Computed values

With HSE06 hybrid DFT, we obtain for AgCu2NbTe4 (P-42m, tetragonal) a calculated band gap of 1.50 eV.

With HSE06 hybrid DFT, we obtain for CuIrO2 (R-3m, rhombohedral) a calculated band gap of 2.47 eV.

With r2SCAN meta-GGA, we obtain for Zr2BN (R-3m, rhombohedral) a calculated band gap of 0.00 eV.

As measured, Nb2O5 (U3O8 type) has a band gap of 3.3 eV. Calculations on M-Nb2O5 (I4/mmm) with HSE06 hybrid DFT yield a calculated band gap of 2.85 eV.

With HSE06 hybrid DFT, we obtain for TmMg2SbN4 (P2/c, monoclinic) (remark: 4f levels left out) a calculated band gap of 3.27 eV.

Calculations on FeCo11 (P-3m1, trigonal) with r2SCAN meta-GGA yield a calculated band gap of 0.00 eV.

With HSE06 hybrid DFT, we obtain for Ta5SbSe3 (Cm) a calculated band gap of 0.00 eV.

Calculations on yttrium oxyhydroxide (I4/m, tetragonal) with HSE06 hybrid DFT yield a calculated band gap of 4.68 eV.

With HSE06 hybrid DFT, we obtain for KSr3N8 (P4/mmm, tetragonal) a calculated band gap of 0.00 eV.

Calculations on La3NiAlS7 (P63, hexagonal) with r2SCAN meta-GGA yield a calculated band gap of 1.68 eV.

With HSE06 hybrid DFT, we obtain for Sr3CdB8S16 (P2) a calculated band gap of 2.80 eV.

Calculations on Zr6C5As2 (R-3m) with r2SCAN meta-GGA yield a calculated band gap of 0.00 eV.

Calculations on LiScHf4Zr15O39 (P1) with G0W0 with spin-orbit coupling yield a calculated band gap of 2.63 eV.

With r2SCAN+rVV10, we obtain for BaSr3Mg8N8 (P2/m) a calculated band gap of 1.78 eV.

Calculations on LiCaB9 (C2/m, monoclinic) with HSE06 hybrid DFT yield a calculated band gap of 0.53 eV.

Calculations on T2-MgAl2C2 (P-3m1, trigonal) with evGW0 yield a calculated band gap of 2.81 eV.